When TaV2MoS6 in R3 is calculated with r2SCAN meta-GGA (remark: doubtful), the DOS near EF (about ±0.2 eV) is 0.133 states/eV per atom, the spin polarisation in the vicinity of the Fermi level is 39.19 % and the highest spin moment of any atom is 2.137 Bohr magnetons. We ran DFT (PBEsol) on MoAg in Cmmm (biaxial ε∥ = -1.2%, (010) plane) and found that its a-axis length is 3.652 Å, its lattice parameter b is 3.826 Å, its c lattice constant is 4.460 Å, its theoretical density is 10.86 g/cm³, its avg. NN distance rNN is 2.645 Å and its minimum distance from Ag to its nearest neighbors is 2.645 Å. We ran PET-OMat-S (machine-learned potential) on Sn5C3 in Cm and found that its softest optical mode frequency at q = 0 (negative if unstable) is 28.80 cm⁻¹. We ran r2SCAN meta-GGA on Sn2GeSi7 in R3m (biaxial ε∥ = +3%, (0001) plane) and found that its DOS near EF (about ±0.2 eV) is 0.028 states/eV per atom, its E_strained − E_unstrained is 21.49 meV atom⁻¹ and its mean in-plane stress σ∥ (positive = tensile) is 4.799 GPa. We ran PET-OMAD-S (machine-learned potential) on Cu2ZnPbS4 in Pmn2_1 and found that its formation enthalpy is -0.38 eV per atom. When AuGaTe2 in I4/mcm is calculated with PET-MAD-S 1.6 (machine-learned potential) (remark: doubtful: it relaxed to a cell whose proportions differ from the given one's by over 8%), the formation enthalpy is 0.05 eV per atom. We ran DFT-LDA on Mo4S3Se4Te in Cm (under uniaxial strain of -1.6% in the [010] direction) and found that its calculated energy gap is 0.59 eV. When Sn3V2S2Se8 in P3m1 is calculated with revTPSS, the calculated energy gap is 0.00 eV. When H-lanthanum orthoborate in P2_1/m (+2% axial strain along [001] at fixed cross-section) is calculated with HSE06 hybrid DFT, the calculated minimum direct band gap is 6.476 eV. We ran WC on HfCu3O4 in P2/m (1.5 GPa) and found that its calculated energy gap is 0.00 eV. We ran DFT (PBE) on InGa4P5 in Imm2 (under uniaxial strain of +4.5% in the [100] direction) and found that its calculated energy gap is 0.96 eV. When BiSbS3 in R3m is calculated with PBE+D3(BJ), the elastic stiffness coefficient c33 is 40.70 GPa and the elastic stiffness coefficient c44 is 24.06 GPa. When SnGe13 in Cm (-2% biaxial strain in the (010) plane) is calculated with SevenNet-l3i5 (machine-learned potential), the E_strained − E_unstrained is 5.810 meV atom⁻¹ and the mean in-plane stress σ∥ (positive = tensile) is -1.912 GPa. When HfZrSi2O8 in I-4m2 (under uniaxial strain of -1.2% in the [100] direction) is calculated with PET-MAD-S 1.6 (machine-learned potential), the atomic volume is 10.8 Å3/atom. When tantalum(V) oxide (Ta2O5) in Pbam (-3% biaxial strain parallel to (001), zero out-of-plane strain) is calculated with DFT (PBEsol), the softest optical mode frequency at q = 0 (negative if unstable) is -38.15 cm⁻¹, the mean high-frequency relative permittivity is 4.193 and the polarization-averaged long-wavelength refractive index is 2.048. Experimentally, unstrained Ta2O5 (phase not stated) has an electronic permittivity of 4.84 (refractive index squared) and a refractive index of 2.28 (at 400 nm). When platinum(IV) sulfide (PtS2) in P6_3mc is calculated with PBE+D3(BJ) (remark: doubtful), the mean high-frequency relative permittivity is 15.81.